DFT results

According to ωB97M-V//ωB97X-D3(BJ), gaseous CHF=CH (name: 2-fluorovinyl radical) has an AEA of 1.58 eV.
At the ωB97M-V//ωB97X-D3(BJ) level, gaseous CH3CH2CH2CH2P(O)OH (remark: not checked against measurements) shows an AEA of 1.91 eV.
According to ωB97M-V//ωB97X-D3(BJ), gaseous P(iPr)Cl (name: chloro(isopropyl)phosphorus) (remark: not checked against measurements) has an AEA of 1.27 eV.
According to ωB97M-V//ωB97X-D3(BJ), gaseous CF3CH=CHF (name: (E)-1,3,3,3-tetrafluoropropene) (remark: the ion is at best metastable) has an AEA of -0.36 eV.
According to ωB97M-V//ωB97X-D3(BJ), gaseous SiH(SiMe3) (name: hydrido(trimethylsilyl)silicon) (remark: not checked against measurements) has an AEA of 1.38 eV.
According to ωB97M-V//ωB97X-D3(BJ), gaseous HfCl2(OAc) (name: (acetato)dichlorohafnium) (remark: not checked against measurements) has an AEA of 1.08 eV.
At the B2GP-PLYP-D3(BJ)//ωB97X-D3(BJ) level, gaseous Ni(MeCp) (name: (methylcyclopentadienyl)nickel) (remark: not checked against measurements; a ground state's spin is unsure) shows an AEA of 0.71 eV and an anion vertical electron detachment energy (VEDE) of 0.86 eV.
According to r²SCAN-D4//ωB97X-D3(BJ), gaseous Ir(PF3) (name: (trifluorophosphine)iridium) (remark: not checked against measurements; includes a large, rough spin-orbit shift; a ground state's spin is unsure) has an AEA of 1.23 eV and an anion vertical electron detachment energy (VEDE) of 1.41 eV.
At the B2GP-PLYP-D3(BJ)//ωB97X-D3(BJ) level, gaseous TiCp(OMe)2 (name: (cyclopentadienyl)dimethoxotitanium) (remark: not checked against measurements; a ground state's spin is unsure; more diffuse functions might bind the anion more; the ion is at best metastable) shows an AEA of -0.16 eV and an anion vertical electron detachment energy (VEDE) of -0.02 eV.
According to ωB97M-V//ωB97X-D3(BJ), gaseous InMe(NH2) (name: amido(methyl)indium) (remark: not checked against measurements; a structure keeps a stray imaginary mode) has an AEA of 1.48 eV and an anion vertical electron detachment energy (VEDE) of 1.71 eV.
According to B2GP-PLYP-D3(BJ)//ωB97X-D3(BJ), gaseous MoF3 (name: molybdenum trifluoride) (remark: not checked against measurements; a ground state's spin is unsure) has an AEA of 1.22 eV and an anion vertical electron detachment energy (VEDE) of 2.28 eV.
According to ωB97M-V//ωB97X-D3(BJ), gaseous MoCl(NH2) (name: amidochloromolybdenum) (remark: not checked against measurements; a ground state's spin is unsure) has an AEA of 1.13 eV and an anion vertical electron detachment energy (VEDE) of 1.60 eV.
At the B2GP-PLYP-D3(BJ)//ωB97X-D3(BJ) level, gaseous AlMe2(tBu) (name: (tert-butyl)dimethylaluminium) (remark: not checked against measurements; the ion is at best metastable) shows an AEA of 0.07 eV and an anion vertical electron detachment energy (VEDE) of 0.77 eV.
According to ωB97M-V//ωB97X-D3(BJ), gaseous GaMe2(NHMe2) (name: (dimethylamine)dimethylgallium) (remark: not checked against measurements) has an adiabatic electron affinity (AEA) with the anion as a loose complex of fragments of 0.59 eV.
At the PBE0-D3(BJ)//ωB97X-D3(BJ) level, gaseous NHtBu (name: tert-butylaminyl radical) (remark: this method's mean absolute error is over its lab check's limit) shows an AEA of 0.61 eV.
According to ωB97M-V//ωB97X-D3(BJ), gaseous Zr(OMe)3(NH3) (name: amminetrimethoxozirconium) (remark: not checked against measurements; spin-contaminated) has an AEA of 0.03 eV.